| crystal | symmetry | system | method | volume [Å³ per atom] |
|---|---|---|---|---|
| Sn2SSe | Pmn21, no. 31 | P = 6 GPa | r²SCAN+rVV10 | 22.8 |
| niobium phosphide | I41md, no. 109 | (001) in-plane biaxial strain of -1% | PBE | 15.8 |